the gas-phase protolysis Ti(CH3)2Cp2 + HCl → Ti(CH3)2CpCl + CpH; PW6B95-D3(BJ)//ωB97X-D3(BJ) (remark: the same calculation in ωB97M-V missed its lab check on activation energies; a lower saddle may exist); activation enthalpy at 298 K (from separated reactants, singlet path): 129.3 kJ/mol
addition VOCl3(g) + SiH2Cl2(g) → V(SiH2ClO)Cl4(g); CCSD(T)//ωB97X-D3(BJ) (remark: not checked against measurements; its basis overbinds saddles with such heavy atoms, so the barrier is probably too low); activation enthalpy at 298 K (from separated reactants, singlet path): 127.7 kJ/mol
gas-phase formation of Pt(HCOO)F5 and HF from PtF6 and HCOOH by protonolysis; r²SCAN-D4//ωB97X-D3(BJ) (remark: the same calculation in ωB97M-V missed its lab check on activation energies; strong spin-orbit coupling is left out); activation enthalpy at 298 K (from separated reactants, triplet path): 48.9 kJ/mol
gas-phase reaction Mo(cyclo[CH2CHCHCHCHCHCH])(CO)2 + Si(OH)(CH3)(OSiH3)2 → MoH(cyclo[CH2CHCHCHCHCHCH])(OSi(CH3)(OSiH3)2)(CO)2, second reactant: a molecular model of a silanol beside a methyl; surface modeled: a low-k organosilicate; PBE0-D3(BJ)//ωB97X-D3(BJ) (remark: not checked against measurements); activation enthalpy at 298 K (from separated reactants, singlet path): -13.1 kJ/mol
addition WOCl4(g) + HCOOH(g) → W(HCOO)(OH)Cl4(g); ωB97M-V//ωB97X-D3(BJ) (remark: not checked against measurements); activation enthalpy at 298 K (from separated reactants, singlet path): 51.7 kJ/mol
gas-phase oxidative-addition pathway from Ir(CH2CHCH2)(CO)2 + HI to IrH(CH2CHCH2)I(CO)2; ωB97M-V//ωB97X-D3(BJ) (remark: this method missed its lab check on activation energies); activation enthalpy at 298 K (from separated reactants, singlet path): -13.6 kJ/mol
gas-phase ligand exchange SiH2I2 + Al(N(CH3)2)3 → SiH2IN(CH3)2 + Al(N(CH3)2)2I; PBE0-D3(BJ)//ωB97X-D3(BJ) (remark: not checked against measurements); activation enthalpy at 298 K (from separated reactants, singlet path): -10.3 kJ/mol
gas-phase ligand exchange AlH(CH3)2 + Si(CH3)3(N(CH3)2) → AlH(N(CH3)2)(CH3) + Si(CH3)4; ωB97M-V//ωB97X-D3(BJ) (remark: not checked against measurements); activation enthalpy at 298 K (from separated reactants, singlet path): 54.4 kJ/mol
gas-phase formation of MoCl2I3 and HCl from MoCl3I2 and HI by protonolysis; ωB97M-V//ωB97X-D3(BJ) (remark: this method missed its lab check on activation energies); activation enthalpy at 298 K (from separated reactants, doublet path): 35.1 kJ/mol
gas-phase silylation Hf(N(CH3)2)3Cp + Si2H6 → Hf(N(CH3)2)2(SiH3)Cp + SiH3N(CH3)2; r²SCAN-D4//ωB97X-D3(BJ) (remark: not checked against measurements); activation enthalpy at 298 K (from separated reactants, singlet path): 81.6 kJ/mol
vapor-phase exchange reaction of WOF4 with SiH3N(CH3)2 yielding WO(N(CH3)2)F3 + SiH3F; ωB97M-V//ωB97X-D3(BJ) (ωB97X-V for some structures) (remark: not checked against measurements); activation enthalpy at 298 K (from separated reactants, singlet path): -30.9 kJ/mol
bimolecular gas-phase insertion step SiHCl + SiCl(CH3)3 → CH3Si(CH3)2SiHCl2; PBE0-D3(BJ)//ωB97X-D3(BJ) (remark: the same calculation in ωB97M-V missed its lab check on activation energies); activation enthalpy at 298 K (from separated reactants, singlet path): -5.2 kJ/mol
gas-phase ligand exchange Ni(dmap)2 + SiH(CH3)3 → NiH(dmap) + Si(CH3)3(OCH(CH2N(CH3)2)(CH3)), dmap: 1-dimethylamino-2-propoxide; PW6B95-D3(BJ)//ωB97X-D3(BJ) (remark: not checked against measurements); activation enthalpy at 298 K (from separated reactants, singlet path): 69.8 kJ/mol
gas-phase formation of BF3 and HBr from BBrF2 and HF by protonolysis; PW6B95-D3(BJ)//ωB97X-D3(BJ) (remark: the same calculation in ωB97M-V missed its lab check on activation energies); activation enthalpy at 298 K (from separated reactants, singlet path): 34.5 kJ/mol
the gas-phase ligand exchange GeH3Cl + BH3 → GeH4 + BH2Cl; CCSD(T)//ωB97X-D3(BJ) (remark: not checked against measurements; its basis overbinds saddles with such heavy atoms, so the barrier is probably too low); activation enthalpy at 298 K (from separated reactants, singlet path): 48.7 kJ/mol
WH(O)Cl3 + AlH3 → WH2(O)Cl2 + AlH2Cl (gas-phase ligand exchange); r²SCAN-D4//ωB97X-D3(BJ) (ωB97X-V for some structures) (remark: not checked against measurements); activation enthalpy at 298 K (from separated reactants, singlet path): -10.4 kJ/mol
the gas-phase protolysis WOF4 + H2O2 → WO(OOH)F3 + HF; CCSD(T)//ωB97X-D3(BJ) (remark: the same calculation in ωB97M-V missed its lab check on activation energies; its basis overbinds saddles with such heavy atoms, so the barrier is probably too low); activation enthalpy at 298 K (from separated reactants, singlet path): 24.3 kJ/mol
gas-phase ligand exchange Cu(dmap)2 + Al(CH3)2Cl → Cu(dmap)Cl + Al(dmap)(CH3)2, dmap: 1-dimethylamino-2-propoxide; PW6B95-D3(BJ)//ωB97X-D3(BJ) (remark: not checked against measurements; the saddle lies below the separated products); activation enthalpy at 298 K (from separated reactants, doublet path): -108.6 kJ/mol
gas-phase ligand exchange Pt(MeCp)(CH3)3 + SiH(CH3)3 → PtH(MeCp)(CH3)2 + Si(CH3)4; PBE0-D3(BJ)//ωB97X-D3(BJ) (remark: not checked against measurements; part of the path wasn't followed, so the barrier may be higher; a far lower saddle may exist); activation enthalpy at 298 K (from separated reactants, singlet path): 161.7 kJ/mol
gas-phase formation of SiH(OH)3 and CH4 from SiH(CH3)(OH)2 and H2O by protonolysis; PBE0-D3(BJ)//ωB97X-D3(BJ) (remark: the same calculation in ωB97M-V missed its lab check on activation energies); activation enthalpy at 298 K (from separated reactants, singlet path): 141.6 kJ/mol
gas-phase formation of Ni(CH2CHCH2)I and CH3CHCH2 from Ni(CH2CHCH2)2 and HI by protonolysis; PBE0-D3(BJ)//ωB97X-D3(BJ) (remark: the same calculation in ωB97M-V missed its lab check on activation energies); activation enthalpy at 298 K (from separated reactants, singlet path): -0.6 kJ/mol
the gas-phase oxidative addition RhH(CO)3 + HF → RhH2F(CO)3; PBE0-D3(BJ)//ωB97X-D3(BJ) (remark: the same calculation in ωB97M-V missed its lab check on activation energies); activation enthalpy at 298 K (from separated reactants, singlet path): 138.6 kJ/mol
gas-phase silylation NiCp(NO) + SiH4 → Ni(SiH3)(NO) + CpH; r²SCAN-D4//ωB97X-D3(BJ) (remark: not checked against measurements; the saddle lies below the separated products; spin-contaminated); activation enthalpy at 298 K (from separated reactants, singlet path): 136.1 kJ/mol
the gas-phase protolysis Pt(CH3)2Cp(OH) + H2O → Pt(CH3)Cp(OH)2 + CH4; ωB97M-V//ωB97X-D3(BJ) (remark: this method missed its lab check on activation energies; part of the path wasn't followed, so the barrier may be higher); activation enthalpy at 298 K (from separated reactants, singlet path): 171.9 kJ/mol
gas-phase abstraction Ni(tmeda)Cl2 + Cl → Ni(CH3N(CH3)CH2CHN(CH3)CH3)Cl2 + HCl, tmeda: tetramethylethylenediamine; r²SCAN-D4//ωB97X-D3(BJ) (remark: the same calculation in ωB97M-V missed its lab check on activation energies; spin-contaminated; part of the path wasn't followed, so the barrier may be higher); activation enthalpy at 298 K (from separated reactants, doublet path): -76.3 kJ/mol
gas-phase protolysis Cu(P(CH3)3)Cp + CH3OH → Cu(P(CH3)3)(CH3O) + CpH; PW6B95-D3(BJ)//ωB97X-D3(BJ) (remark: the same calculation in ωB97M-V missed its lab check on activation energies; the saddle lies below the separated products); activation enthalpy at 298 K (from separated reactants, singlet path): 63.4 kJ/mol
gas-phase formation of Hf(CH3O)2(OH)2 and CH3OH from Hf(CH3O)3(OH) and H2O by protonolysis; PW6B95-D3(BJ)//ωB97X-D3(BJ) (remark: the same calculation in ωB97M-V missed its lab check on activation energies; the saddle lies below the separated products); activation enthalpy at 298 K (from separated reactants, singlet path): -7.8 kJ/mol
gas-phase formation of Hf(NH2)4 and CH3OH from Hf(CH3O)(NH2)3 and NH3 by protonolysis; CCSD(T)//ωB97X-D3(BJ) (remark: the same calculation in ωB97M-V missed its lab check on activation energies; the saddle lies below the separated products; its basis overbinds saddles with such heavy atoms, so the barrier is probably too low); activation enthalpy at 298 K (from separated reactants, singlet path): 33.0 kJ/mol
gas-phase reaction Al(CH3)3 + HOSiH2OSiH2OH → Al(OSiH2OSiH2OH)(CH3)2 + CH4, path: direct proton transfer from the second OH; second reactant: a molecular model of a pair of neighbouring silanols; surface modeled: silica; PBE0-D3(BJ)//ωB97X-D3(BJ) (remark: not checked against measurements); activation enthalpy at 298 K (from separated reactants, singlet path): -41.4 kJ/mol
gas-phase silylation Co(Me-amd)2 + SiH4 → Co(Me-amd)(SiH3) + HMe-amd, HMe-amd: N,N'-dimethylacetamidine, Me-amd: N,N'-dimethylacetamidinate; PBE0-D3(BJ)//ωB97X-D3(BJ) (remark: not checked against measurements; the saddle lies below the separated products); activation enthalpy at 298 K (from separated reactants, quartet path): 63.2 kJ/mol
abstraction reaction IrH(PF3)4 + Cl → Ir(PF3)4 + HCl in the gas phase; r²SCAN-D4//ωB97X-D3(BJ) (remark: the same calculation in ωB97M-V missed its lab check on activation energies; strong spin-orbit coupling is left out); activation enthalpy at 298 K (from separated reactants, doublet path): -69.7 kJ/mol
gas-phase oxidative addition Ru(PhEt) + PH3 → RuH(PhEt)(PH2), PhEt: ethylbenzene; r²SCAN-D4//ωB97X-D3(BJ) (ωB97X-V for some structures) (remark: the same calculation in ωB97M-V missed its lab check on activation energies); activation enthalpy at 298 K (from separated reactants, singlet path): -140.5 kJ/mol